First-principles data

| Formula | Case | Method | Remark | Base-10 logarithm of the forward reaction rate constant (s⁻¹) from the adsorbed complex at 300 °C | Base-10 logarithm of the forward reaction rate constant (s⁻¹) from the adsorbed complex at 400 °C |
|---|---|---|---|---|---|
| α-cristobalite SiO2(101) with a single-silanol density of 4.9 nm⁻² | reaction O-InMe2* + H2O2 → O-InMe(OMe)* + H2O (oxidant's insertion; following O-H* + InMe3 → O-InMe2* + CH4; the grafted In is bonded to one O and one OH of the surface), lateral cell size 1.63 nm² | transition-state theory on rev-vdW-DF2//r2SCAN+rVV10 | not checked against measurements; a higher saddle may lie on the way; other bonds change too | 6.2 | 7.3 |